Relaxed structures from a DFT study of the reaction Ta(NMe2)5 → Ta(NMe2)4* + NMe2* (dissociative adsorption) on bare TiN(100)

They can include metastable forms and reference structures, such as a clean host or a free molecule. Learned potentials proposed many of the starting structures, and made any amorphous part.

A slab (C10H30N57TaTi52), relaxed in r2SCAN+rVV10 with the first 52 atoms held:
150
Lattice="10.77 0 0 0 10.77 0 0 0 27.5" pbc="T T F"
N 0 0 6
Ti 2.071 0.414 6
N 4.142 0.828 6
Ti 6.213 1.243 6
N 8.285 1.657 6
Ti 10.356 2.071 6
N 1.657 2.485 6
Ti 3.728 2.9 6
N 5.799 3.314 6
Ti 7.87 3.728 6
N 9.941 4.142 6
Ti 1.243 4.557 6
N 3.314 4.971 6
Ti 5.385 5.385 6
N 7.456 5.799 6
Ti 9.527 6.213 6
N 0.828 6.628 6
Ti 2.9 7.042 6
N 4.971 7.456 6
Ti 7.042 7.87 6
N 9.113 8.285 6
Ti 0.414 8.699 6
N 2.485 9.113 6
Ti 4.557 9.527 6
N 6.628 9.941 6
Ti 8.699 10.356 6
Ti 0 0 8.112
N 2.071 0.414 8.112
Ti 4.142 0.828 8.112
N 6.213 1.243 8.112
Ti 8.285 1.657 8.112
N 10.356 2.071 8.112
Ti 1.657 2.485 8.112
N 3.728 2.9 8.112
Ti 5.799 3.314 8.112
N 7.87 3.728 8.112
Ti 9.941 4.142 8.112
N 1.243 4.557 8.112
Ti 3.314 4.971 8.112
N 5.385 5.385 8.112
Ti 7.456 5.799 8.112
N 9.527 6.213 8.112
Ti 0.828 6.628 8.112
N 2.9 7.042 8.112
Ti 4.971 7.456 8.112
N 7.042 7.87 8.112
Ti 9.113 8.285 8.112
N 0.414 8.699 8.112
Ti 2.485 9.113 8.112
N 4.557 9.527 8.112
Ti 6.628 9.941 8.112
N 8.699 10.356 8.112
N 0.002 0.003 10.24
Ti 2.058 0.433 10.212
N 4.139 0.829 10.228
Ti 6.212 1.245 10.215
N 8.295 1.658 10.242
Ti 3.682 2.896 10.216
N 5.794 3.312 10.227
Ti 7.903 3.742 10.217
N 3.305 4.966 10.229
Ti 5.388 5.382 10.225
N 7.471 5.804 10.235
Ti 2.861 7.025 10.214
N 4.967 7.453 10.228
Ti 7.077 7.872 10.216
N 2.478 9.115 10.229
Ti 4.558 9.526 10.218
N 6.632 9.942 10.228
Ti 8.713 10.34 10.23
Ti 10.387 2.105 10.252
N 1.652 2.489 10.272
N 9.939 4.15 10.287
Ti 1.211 4.55 10.264
N 0.823 6.62 10.271
N 9.117 8.284 10.257
Ti 0.395 8.672 10.254
Ti 9.558 6.223 10.376
Ti 0.011 0.018 12.228
Ti 4.153 0.821 12.216
Ti 8.269 1.643 12.22
Ti 5.795 3.298 12.204
Ti 3.339 4.971 12.22
Ti 7.388 5.784 12.22
Ti 4.971 7.466 12.204
Ti 2.51 9.115 12.21
Ti 6.609 9.951 12.217
N 2.083 0.391 12.312
N 3.743 2.898 12.337
N 7.845 3.714 12.308
N 2.948 7.052 12.306
N 7.022 7.873 12.321
N 6.21 1.245 12.391
N 10.348 2.065 12.414
Ti 9.909 4.12 12.418
N 1.264 4.543 12.356
N 5.381 5.38 12.41
Ti 9.089 8.325 12.38
N 0.433 8.736 12.376
N 4.56 9.524 12.396
N 8.684 10.375 12.378
Ti 1.697 2.471 12.528
N 9.49 6.228 12.5
Ti 0.849 6.636 12.454
N 1.931 2.21 14.523
H 1.556 8.788 14.54
H 7.388 5.339 14.629
H 3.117 5.631 14.571
N 1.304 6.695 14.617
N 8.86 8.233 14.635
H 0.264 0.951 14.673
H 7.394 3.579 14.667
N 9.334 4.44 14.716
H 1.669 4.606 14.745
Ta 9.979 6.427 14.686
H 3.709 3.288 14.848
H 6.872 7.493 14.798
H 3.043 7.859 14.796
H 7.013 9.25 14.771
H 10.63 9.35 14.948
C 2.115 5.552 15.04
H 1.821 0.168 15.062
C 1.242 1.107 15.139
C 7.912 4.464 15.057
C 1.977 7.921 15.05
C 7.489 8.325 15.137
H 9.135 10.274 15.054
H 3.845 1.558 15.186
C 3.16 2.433 15.243
C 9.603 9.311 15.3
H 0.265 3.386 15.392
H 9.513 2.516 15.535
C 9.981 3.504 15.639
H 7.766 4.503 16.141
H 2.302 5.533 16.12
H 1.899 8.106 16.128
H 1.056 1.278 16.215
H 7.472 8.376 16.23
H 2.975 2.603 16.317
H 9.61 9.184 16.39
H 9.875 3.829 16.683
N 10.098 6.519 16.737
H 7.979 6.439 16.853
H 1.372 6.647 17.257
C 8.857 6.472 17.496
C 0.394 6.584 17.715
H 8.753 7.355 18.148
H 8.817 5.59 18.156
H 0.39 5.698 18.369
H 0.276 7.46 18.374

A slab (C10H30N57TaTi52), relaxed in r2SCAN+rVV10 with the first 52 atoms held:
150
Lattice="10.77 0 0 0 10.77 0 0 0 27.5" pbc="T T F"
N 0 0 6
Ti 2.071 0.414 6
N 4.142 0.828 6
Ti 6.213 1.243 6
N 8.285 1.657 6
Ti 10.356 2.071 6
N 1.657 2.485 6
Ti 3.728 2.9 6
N 5.799 3.314 6
Ti 7.87 3.728 6
N 9.941 4.142 6
Ti 1.243 4.557 6
N 3.314 4.971 6
Ti 5.385 5.385 6
N 7.456 5.799 6
Ti 9.527 6.213 6
N 0.828 6.628 6
Ti 2.9 7.042 6
N 4.971 7.456 6
Ti 7.042 7.87 6
N 9.113 8.285 6
Ti 0.414 8.699 6
N 2.485 9.113 6
Ti 4.557 9.527 6
N 6.628 9.941 6
Ti 8.699 10.356 6
Ti 0 0 8.112
N 2.071 0.414 8.112
Ti 4.142 0.828 8.112
N 6.213 1.243 8.112
Ti 8.285 1.657 8.112
N 10.356 2.071 8.112
Ti 1.657 2.485 8.112
N 3.728 2.9 8.112
Ti 5.799 3.314 8.112
N 7.87 3.728 8.112
Ti 9.941 4.142 8.112
N 1.243 4.557 8.112
Ti 3.314 4.971 8.112
N 5.385 5.385 8.112
Ti 7.456 5.799 8.112
N 9.527 6.213 8.112
Ti 0.828 6.628 8.112
N 2.9 7.042 8.112
Ti 4.971 7.456 8.112
N 7.042 7.87 8.112
Ti 9.113 8.285 8.112
N 0.414 8.699 8.112
Ti 2.485 9.113 8.112
N 4.557 9.527 8.112
Ti 6.628 9.941 8.112
N 8.699 10.356 8.112
N 0.002 0.003 10.24
Ti 2.058 0.433 10.212
N 4.139 0.829 10.229
Ti 6.212 1.245 10.215
N 8.295 1.658 10.241
Ti 3.682 2.896 10.215
N 5.795 3.311 10.227
Ti 7.904 3.742 10.217
N 3.305 4.967 10.229
Ti 5.389 5.381 10.226
N 7.471 5.804 10.236
Ti 2.862 7.026 10.213
N 4.968 7.453 10.228
Ti 7.078 7.872 10.216
N 2.478 9.115 10.23
Ti 4.558 9.526 10.218
N 6.633 9.942 10.228
Ti 8.714 10.34 10.23
Ti 10.387 2.105 10.252
N 1.653 2.489 10.271
N 9.939 4.151 10.287
Ti 1.211 4.55 10.264
N 0.823 6.62 10.271
N 9.118 8.284 10.257
Ti 0.395 8.672 10.254
Ti 9.558 6.223 10.378
Ti 0.01 0.017 12.227
Ti 4.154 0.821 12.217
Ti 8.269 1.643 12.219
Ti 5.796 3.298 12.203
Ti 3.339 4.971 12.219
Ti 7.389 5.784 12.22
Ti 4.972 7.465 12.204
Ti 2.511 9.114 12.21
Ti 6.609 9.951 12.217
N 2.083 0.39 12.312
N 3.743 2.898 12.337
N 7.846 3.714 12.307
N 2.948 7.052 12.304
N 7.022 7.873 12.321
N 6.21 1.245 12.391
N 10.348 2.065 12.414
Ti 9.91 4.12 12.418
N 1.265 4.542 12.356
N 5.382 5.38 12.41
Ti 9.088 8.325 12.381
N 0.433 8.736 12.376
N 4.561 9.524 12.396
N 8.684 10.375 12.379
Ti 1.697 2.47 12.529
N 9.491 6.227 12.501
Ti 0.85 6.636 12.455
N 1.931 2.208 14.522
H 1.546 8.786 14.548
H 7.361 5.28 14.619
H 3.126 5.636 14.572
N 1.308 6.691 14.617
N 8.864 8.23 14.638
H 0.266 0.947 14.671
H 7.422 3.521 14.689
N 9.334 4.438 14.72
H 1.681 4.605 14.738
Ta 9.983 6.426 14.688
H 3.707 3.287 14.847
H 6.888 7.458 14.801
H 3.04 7.866 14.791
H 6.999 9.217 14.772
C 2.124 5.552 15.038
H 10.621 9.364 14.958
H 1.823 0.167 15.066
C 1.242 1.106 15.14
C 7.911 4.43 15.061
C 1.975 7.92 15.052
C 7.491 8.301 15.14
H 9.116 10.274 15.061
H 3.842 1.559 15.197
C 3.157 2.435 15.246
C 9.593 9.316 15.306
H 0.281 3.406 15.396
H 9.542 2.518 15.538
C 9.996 3.513 15.643
H 7.765 4.482 16.145
H 2.307 5.529 16.118
H 1.903 8.099 16.131
H 1.053 1.279 16.214
H 7.473 8.351 16.233
H 2.969 2.613 16.318
H 9.599 9.185 16.396
H 9.885 3.835 16.687
N 10.115 6.511 16.739
H 7.997 6.416 16.847
H 1.388 6.65 17.259
C 8.872 6.452 17.494
C 0.411 6.568 17.717
H 8.837 5.566 18.148
H 8.76 7.331 18.149
H 0.416 5.669 18.355
H 0.284 7.43 18.393

A slab (C10H30N57TaTi52), relaxed in r2SCAN+rVV10 with the first 52 atoms held:
150
Lattice="10.77 0 0 0 10.77 0 0 0 27.5" pbc="T T F"
N 0 0 6
Ti 2.071 0.414 6
N 4.142 0.828 6
Ti 6.214 1.243 6
N 8.285 1.657 6
Ti 10.356 2.071 6
N 1.657 2.485 6
Ti 3.728 2.9 6
N 5.799 3.314 6
Ti 7.87 3.728 6
N 9.942 4.142 6
Ti 1.243 4.557 6
N 3.314 4.971 6
Ti 5.385 5.385 6
N 7.456 5.799 6
Ti 9.527 6.214 6
N 0.828 6.628 6
Ti 2.9 7.042 6
N 4.971 7.456 6
Ti 7.042 7.87 6
N 9.113 8.285 6
Ti 0.414 8.699 6
N 2.485 9.113 6
Ti 4.557 9.527 6
N 6.628 9.942 6
Ti 8.699 10.356 6
Ti 0 0 8.112
N 2.071 0.414 8.112
Ti 4.142 0.828 8.112
N 6.214 1.243 8.112
Ti 8.285 1.657 8.112
N 10.356 2.071 8.112
Ti 1.657 2.485 8.112
N 3.728 2.9 8.112
Ti 5.799 3.314 8.112
N 7.87 3.728 8.112
Ti 9.942 4.142 8.112
N 1.243 4.557 8.112
Ti 3.314 4.971 8.112
N 5.385 5.385 8.112
Ti 7.456 5.799 8.112
N 9.527 6.214 8.112
Ti 0.828 6.628 8.112
N 2.9 7.042 8.112
Ti 4.971 7.456 8.112
N 7.042 7.87 8.112
Ti 9.113 8.285 8.112
N 0.414 8.699 8.112
Ti 2.485 9.113 8.112
N 4.557 9.527 8.112
Ti 6.628 9.942 8.112
N 8.699 10.356 8.112
Ti 2.057 0.44 10.218
N 4.149 0.832 10.235
Ti 6.247 1.259 10.234
Ti 3.702 2.895 10.234
N 5.799 3.314 10.24
Ti 7.884 3.73 10.235
Ti 1.233 4.522 10.238
N 3.319 4.966 10.236
Ti 5.423 5.384 10.222
Ti 9.491 6.201 10.223
N 0.824 6.619 10.231
Ti 2.906 7.029 10.212
N 4.971 7.455 10.23
Ti 7.044 7.847 10.205
N 9.11 8.289 10.223
Ti 0.413 8.699 10.213
N 2.488 9.114 10.229
Ti 4.557 9.533 10.219
N 6.629 9.942 10.235
Ti 8.699 10.384 10.232
N 10.767 0.006 10.254
N 8.29 1.666 10.264
N 1.652 2.482 10.255
N 9.942 4.135 10.264
N 7.453 5.796 10.261
Ti 10.353 2.07 10.436
Ti 4.155 0.812 12.228
Ti 5.799 3.316 12.229
Ti 3.311 4.984 12.222
Ti 0.854 6.646 12.209
Ti 4.958 7.464 12.218
Ti 9.092 8.265 12.206
Ti 2.508 9.1 12.214
Ti 6.621 9.941 12.221
N 2.085 0.385 12.341
Ti 9.91 4.241 12.272
N 7.028 7.893 12.303
Ti 0.023 10.668 12.26
N 6.198 1.235 12.368
Ti 8.245 1.631 12.415
Ti 1.727 2.481 12.399
N 3.755 2.905 12.359
N 7.862 3.748 12.356
N 1.246 4.575 12.376
N 5.37 5.388 12.35
N 9.518 6.232 12.368
N 2.902 7.04 12.388
N 0.424 8.679 12.363
N 4.557 9.521 12.389
N 8.697 10.327 12.371
Ti 7.407 5.826 12.545
N 10.367 2.067 12.567
H 0.172 5.338 14.502
N 7.239 6.119 14.533
H 10.183 9.439 14.528
H 3.762 1.428 14.636
Ta 10.413 2.029 14.578
N 1.861 2.372 14.63
N 8.209 1.653 14.652
H 6.285 2.535 14.67
H 8.749 7.579 14.651
H 2.367 0.321 14.808
H 1.941 4.484 14.782
H 8.283 10.316 14.82
H 7.643 3.683 14.874
H 5.62 4.829 14.908
H 6.661 0.245 14.966
H 3.495 3.661 14.989
H 7.11 8.188 14.988
C 2.752 1.301 15.076
C 7.286 2.687 15.12
C 7.785 7.319 15.11
C 7.727 0.39 15.212
C 2.416 3.601 15.2
H 5.276 6.528 15.248
C 6.065 5.748 15.288
C 10.439 5.143 15.449
H 9.509 5.713 15.462
C 10.606 9.698 15.498
N 10.736 0.355 15.649
N 10.148 3.733 15.603
H 0.815 9.194 15.567
H 2.906 1.342 16.163
H 7.128 2.617 16.206
H 7.976 7.212 16.192
H 7.806 0.383 16.311
H 2.296 3.629 16.294
H 0.32 5.504 16.26
H 9.958 9.267 16.278
H 6.3 5.599 16.355
C 9.572 3.529 16.928
C 0.413 0.651 17.005
H 0.691 1.702 17.121
H 9.228 2.502 17.068
H 8.707 4.189 17.076
H 1.299 0.053 17.26
H 10.401 0.418 17.742
H 10.308 3.755 17.713
